We ran RPBE on In substituting for Sn in a sheet of Pt1 Se6 Sn1 Zr1 (1 in 4) and found that its work function Φ is 5.57 eV.

When a sheet of SnGeSe4 (C2/m) (1 layer) is calculated with PBE+D3 (remark: doubtful: it includes the strain energy of another functional's geometry), the E_f is -0.15 eV per atom.

We ran PBE+D3 on the (111) surface of body-centered cubic Au (3.7 Å film) and found that its near-Fermi-level density of states (DOS, window half-width ≈ 0.2 eV) is 0.399 states/eV per atom.

When a neutral O interstitial defect in Ag3 Zn1 (P6₃/mmc) (24-atom cell, Ag-rich) is calculated with MACE-MPA-0 (machine-learned potential), the formation energy E_f is -0.62 eV.